{"formula": "ordered NbSe₁.₅Te₀.₅", "sg": "P3m1", "xc": "PBE+D3(BJ)", "V/N [Å^3/atom]": 22.3}